Simulation summary

- wurtzite AlN [P63mc, #186], oxygen atom occupying a nitrogen lattice site neighboring a calcium atom occupying an aluminum lattice site, charge +1, spin 1/2, about C1 symmetry, nucleus: N with 4 Al at 1.86 to 1.90 Å, 2.8 Å from the atom with the most spin: hybrid DFT (HSE06) ¹⁴N A-tensor eigenvalue of smallest magnitude 0.48 MHz, ¹⁴N principal hyperfine coupling constant (middle by magnitude) 0.50 MHz, A(¹⁴N) principal value (largest in magnitude) 11.0 MHz, core-polarization correction to the ¹⁴N Fermi-contact hyperfine coupling -3.34 MHz
- α-GaN, tungsten in an interstitial position, charge +1, spin 1/2, about Cs symmetry, nucleus: N with 3 Ga at 1.96 to 2.00 Å and 1 W at 2.15 Å, 2.15 Å from the atom with the most spin, mean of 2 alike: hybrid DFT (HSE06) ¹⁴N A-tensor eigenvalue of smallest magnitude 0.34 MHz, ¹⁴N principal hyperfine coupling constant (middle by magnitude) 0.99 MHz, A(¹⁴N) principal value (largest in magnitude) 10.9 MHz, core-polarization correction to the ¹⁴N Fermi-contact hyperfine coupling -2.89 MHz
- h-BN [P63/mmc], Si on B's site next to Si on B's site, at the measured lattice, charge +1, spin 1/2, about C1 symmetry, nucleus: N with 2 B at 1.43 Å and 1 Si at 1.69 Å, 1.69 Å from the atom with the most spin: hybrid DFT (HSE06) ¹⁴N A-tensor eigenvalue of smallest magnitude 16.7 MHz, ¹⁴N principal hyperfine coupling constant (middle by magnitude) 17.0 MHz, A(¹⁴N) principal value (largest in magnitude) 26.3 MHz, core-polarization correction to the ¹⁴N Fermi-contact hyperfine coupling -2.64 MHz
- β-Si3N4, nitrogen-site vacancy neighboring a hafnium atom occupying a silicon lattice site, charge -2, spin 1/2, on the N site with 3 Si at a mean 1.74 Å, about Cs symmetry, nucleus: N with 3 Si at 1.72 to 1.74 Å, 3.6 Å from the atom with the most spin, mean of 2 alike: hybrid DFT (HSE06) ¹⁴N A-tensor eigenvalue of smallest magnitude 5.40 MHz, ¹⁴N principal hyperfine coupling constant (middle by magnitude) 5.49 MHz, A(¹⁴N) principal value (largest in magnitude) 9.13 MHz, core-polarization correction to the ¹⁴N Fermi-contact hyperfine coupling -0.99 MHz